Simulation summary

At the r2SCAN level, Clᵢ diffusion in hexagonal Hf (space group P6₃/mmc, #194) (at the top of the highest barrier on the 3D diffusion pathway, 6 Hf neighboring Cl) shows a shortest Cl-Hf distance of 2.31 Å, a distance of Cl from the nearest ideal Hf site of 1.64 Å and a length of Cl's hop of 1.95 Å.